r²SCAN+rVV10//rev-vdW-DF2 predicts that an adlayer of chd on Ru(0001) (1.59 nm² cell, chd: 1,3-cyclohexadiene) (remark: not checked against measurements; at best metastable in rev-vdW-DF2; a forced packing, past saturation) has a ΔE_ads per adsorbate (mean, 5.0 nm^-2, negative = exothermic) of -0.71 eV.